MgNi3F8 [R-3m]
functional: PBEsol+SOC
net spin moment: 0.50 μB/atom

tetragonal Mn3Si4 [No. 139], (001)-oriented surface, 9.2 Å thick film
functional: r²SCAN
net spin moment: 0.24 μB/atom